Within PBEsol at r2SCAN's lattice, the O_{i}–O_{i} complex in diamond cubic silicon [No. 227] (charge 0, Cs symmetry, local vibrational mode: the 3rd highest of 4) is found to have a harmonic wavenumber for a supercell of 64 lattice sites with single-k-point sampling of 691 cm⁻¹.
The H_{i}–Ge_{Si} complex in beta-silicon nitride (charge -1, Cs symmetry, local vibrational mode: the 2nd highest of 2, a bend or wag of H across its bond to N) was studied in PBEsol at r2SCAN's lattice (remark: may lie within the host's longitudinal optical band), where its harmonic frequency ω equals 1134 cm⁻¹.
Within DFT-r2SCAN, C on Al's site next to N on O's site in alpha-Al2O3 [R-3c] (charge 0, C1 symmetry, local vibrational mode: the highest of 3, shared by the defect's C and N) (remark: its lab check passed, but had no case like this) is found to have a harmonic frequency ω of 1506 cm⁻¹, a harmonic frequency ω with nitrogen-15 substituted for the defect's nitrogen-14 atom of 1489 cm⁻¹ and an ω_harm (¹²C → ¹³C at the defect's C) of 1469 cm⁻¹.
As on Si's site next to interstitial H in 4H-SiC [P63mc] (4H polytype, charge 0, Cs symmetry, local vibrational mode: the 2nd highest of 3) was studied in PBEsol at r2SCAN's lattice, where its harmonic frequency ω equals 1425 cm⁻¹.
Within DFT-PBEsol, the band of the symmetric N-H stretch of NH2 bonded to Si (4 modes per cell) at the reacting site after the step N-H* + HfCl4 → N-HfCl3* + HCl on α-cristobalite SiO2(101) with 4.9 NH2 per nm² (1.6 nm² cell) (remark: such values missed their lab check in r2SCAN+rVV10; one of several forms of this termination; the product may have lower forms) is found to have an intensity-weighted harmonic frequency ΣI_iω_i/ΣI_i of 3338 cm⁻¹.
The Va_{O}–C_{O} complex in β-gallium oxide [No. 12] (charge -2, at a 4-fold site of O and a 3-fold site of O, C1 symmetry, local vibrational mode: the only one, mainly a stretch of Ga-C) was studied in PBEsol at r2SCAN's lattice (remark: its lab check passed, but had no case like this), where its harmonic frequency ω equals 908 cm⁻¹.
Within HSE06 at r2SCAN's lattice, C on O's site next to Ta on Hf's site in monoclinic HfO2 [P21/c] (charge -2, at a 4-fold site of O, C1 symmetry, local vibrational mode: the only one) (remark: its lab check passed, but had no case like this; may lie within the host's longitudinal optical band) is found to have a harmonic frequency ω of 849 cm⁻¹.
The band of the bend of CH bonded to two C (the 3rd highest in wavenumber of 8 such; 2 modes per cell) at the reacting site after the step aniline → NHPh* + H* (aniline dissociates at a bond to H) on clean Cu(111) surface (A_cell = 0.9 nm²) was studied in rev-vdW-DF2 (remark: such values missed their lab check in r2SCAN+rVV10; the product may have lower forms), where its intensity-weighted harmonic frequency ΣI_iω_i/ΣI_i equals 1146 cm⁻¹.
The N_{i}–Ge_{Ga} complex in wurtzite gallium nitride (charge 0, Cs symmetry, local vibrational mode: the 2nd highest of 5, mostly of atoms other than the defect's N) was studied in HSE06 at r2SCAN's lattice, where its harmonic frequency ω equals 941 cm⁻¹.
Within ωB97X-D3(BJ), gaseous SOF2 (name: thionyl fluoride) is found to have a harmonic wave number ν̃ of vibration 1 of 6 in order of increasing energy of 376 cm⁻¹, a harmonic wave number ν̃ of vibration 2 of 6 in order of increasing energy of 399 cm⁻¹, a harmonic wave number ν̃ of vibration 3 of 6 in order of increasing energy of 539 cm⁻¹, a harmonic wave number ν̃ of vibration 4 of 6 in order of increasing energy of 767 cm⁻¹, a harmonic wave number ν̃ of vibration 5 of 6 in order of increasing energy of 835 cm⁻¹ and a harmonic wave number ν̃ of vibration 6 of 6 in order of increasing energy of 1381 cm⁻¹.
A vacancy of O next to interstitial H in monoclinic ZrO2 [P21/c] (charge 0, at a 3-fold site of O, C1 symmetry, local vibrational mode: the highest of 2) was studied in DFT-r2SCAN (remark: the H fills the vacancy), where its harmonic frequency ω equals 1385 cm⁻¹ and its harmonic wavenumber with deuterium substituted for the hydrogen atom of the defect equals 987 cm⁻¹.
Within PBEsol at r2SCAN's lattice, the F_{O}–B_{Si} complex in hafnon (hafnium silicate) (charge 0, Cs symmetry, local vibrational mode: the 2nd highest of 3) (remark: its lab check passed, but had no case like this; may lie within the host's longitudinal optical band) is found to have a harmonic frequency ω of 1127 cm⁻¹.
A vacancy of In next to interstitial H in zinc-blende InP [F-43m] (charge -2, C3v symmetry, local vibrational mode: the 3rd highest of 3, mostly of atoms other than the defect's H, in a phonon gap) was studied in PBEsol at r2SCAN's lattice (remark: its lab check passed, but had no case like this), where its harmonic wavenumber for a supercell of 64 lattice sites with single-k-point sampling equals 201 cm⁻¹.
The Si_{Ge}–N_{Ge} complex in diamond-cubic germanium (at the measured lattice, charge 0, Cs symmetry, local vibrational mode: the highest of 5, shared by the defect's Si and N) was studied in DFT-HSE06, where its harmonic wavenumber for a supercell of 64 lattice sites with single-k-point sampling equals 679 cm⁻¹.
The band of the symmetric Ir-O stretch of O bonded to three Ir (4 modes per cell) on Ir(111), with a quarter layer of O in fcc hollows (2×2) (A_cell = 1.0 nm²) was studied in rev-vdW-DF2 (remark: such values missed their lab check in r2SCAN+rVV10), where its intensity-weighted harmonic frequency ΣI_iω_i/ΣI_i equals 519 cm⁻¹.
The band of the S-H stretch of SH2 bonded to Zn (the 6th highest in wavenumber of 6 such; one mode per cell) on cubic (zinc-blende) ZnS(110) with H2S adsorbed two-thirds molecularly and one-third dissociatively as SH and H, at one molecule per surface Zn site (A_cell = 1.2 nm²) was studied in DFT-PBEsol, where its harmonic frequency ω equals 1871 cm⁻¹.
The H_{i}–Ga_{Hf} complex in ordered Hf0.5Zr0.5O2 [No. 7] (polar orthorhombic phase, Hf and Zr in alternate (001) planes, charge -2, C1 symmetry, local vibrational mode: the 3rd highest of 3) was studied in DFT-r2SCAN (remark: the structure may be metastable in r2SCAN), where its harmonic frequency ω equals 1118 cm⁻¹ and its harmonic wavenumber with deuterium substituted for the hydrogen atom of the defect equals 841 cm⁻¹.
Within DFT-HSE06, interstitial H next to interstitial H in 2H-MoS2 [P63/mmc] (2H polytype, at the measured lattice, charge 0, Ci symmetry, local vibrational mode: the 3rd highest of 4, mainly a rattling of the whole H2 molecule) is found to have a harmonic frequency ω of 640 cm⁻¹.
Within DFT-PBEsol, the H_{i}–P_{Se} complex in 2H-tungsten diselenide [No. 194] (2H polytype, at the measured lattice, charge 0, C3v symmetry, local vibrational mode: the 3rd highest of 4) is found to have a harmonic frequency ω of 399 cm⁻¹.